Calculated properties

MnVSiO4 (space group Imma) by r²SCAN+U => energy of formation -2.54 eV/atom
ScTe3 (space group Cmcm), spin-orbit: if heavy by the bands' velocities (r²SCAN, with PBEsol's spin-orbit correction) => plasma energy in r2SCAN, with any correction for spin-orbit coupling 5.79 eV
rhombohedral BaTiO3 (space group R3m) by r²SCAN+rVV10 => density 6.03 g/cm³, energy above competing phases -49 meV/atom, cohesive energy 6.63 eV/atom; vs experimental value: BaTiO3 (P4mm): density 6 g/cm³ (300 K)
AlSiCN (space group Pmc21) by r²SCAN => net moment 0.00 μB/atom
Ge4Se (space group Immm), temperature: 300 by Boltzmann equation in r²SCAN => mean width of the phonons, as a share of their frequency, in r2SCAN at 300 K 0.6 %, share of the lattice thermal conductivity that is tunnelling between modes at 300 K by the Boltzmann equation in r2SCAN 1.50 %
Ni3Ge2 (space group Pmmn) by r²SCAN => energy of formation -0.25 eV/atom
Fe4CoRh (space group P3m1) by r²SCAN => density 8.76 g/cm³, energy above competing phases 20 meV/atom, cohesive energy 4.97 eV/atom, states at Fermi level 0.30 per eV per atom
AlMoF6 (space group R-3) by r²SCAN+U+rVV10 => energy of formation -3.34 eV/atom
GaSnSbO6 (space group P4_2nm) by r²SCAN => density 6.70 g/cm³, energy above competing phases -6 meV/atom, cohesive energy 4.68 eV/atom
Be2PH (space group Cmcm) by HSEsol => volume 11.9 Å³/atom
Cu3Nb2O8 (space group P-1) by HSE06 => free path beyond which half of the heat is carried at 300 K by the Boltzmann equation in HSE06 31.4 nm, share of the heat-carrying phonons' scattering that is by four-phonon collisions at 300 K by the Boltzmann equation in HSE06 8.0 %, share of the lattice thermal conductivity in HSE06 at 300 K that is left in grains of 50 nm 61 %
Ba12Rh5Ag (space group C2/m) by r²SCAN+rVV10 => shear modulus 5 GPa, Young's modulus 14 GPa
AlNOF4 (space group Pc) by r²SCAN+rVV10 => energy of formation -2.46 eV/atom
WOsAl (space group I4mm) by r²SCAN => net moment 0.00 μB/atom
NaCaIn4N4 (112) (space group P2/m) by r²SCAN+rVV10 => work function 4.03 eV
BiTe5 (space group Cmcm) by rev-vdW-DF2 => net moment 0.00 μB/atom
Ca4TlPb3 (space group Im-3m), wavelength: 800, thickness: 10 by PBEsol, from the optical spectrum => plasma energy of the free electrons 6.18 eV
Ag3Br (space group Pmma) by r²SCAN => width of the hyperbolic range of photon energy 1.37 eV, chroma C* 5, lightness L* 65, redness a* -2, yellowness b* 5, least plasma energy over polarisations 0.44 eV
Li5US5 (space group C2/m) by derived from displacements and Berry phases for the dielectric response (r²SCAN) => lowest polar vibration 73 cm⁻¹
Ge3AsO8 (space group Immm) by G0W0@r²SCAN => narrowing of the bands at the Fermi level by G0W0 from r2SCAN -4 %, occupied bandwidth by G0W0 from r2SCAN 2.39 eV, quasiparticle weight Z at the Fermi level by G0W0 from r2SCAN 0.58
ordered Ta0.5Nb0.5N (space group P-6m2) by r²SCAN => energy of formation -1.28 eV/atom
SrPtSb (space group P-6m2) by r²SCAN => shear modulus 28 GPa, Young's modulus 73 GPa
Ir3Ge2 (space group P-3m1) by r²SCAN => density 15.66 g/cm³, energy above competing phases 94 meV/atom, cohesive energy 6.00 eV/atom, states at Fermi level 0.22 per eV per atom
CuBe2GaTe4 (space group I-4) by DD-RSH-CAM with spin-orbit coupling => theoretical band gap 1.56 eV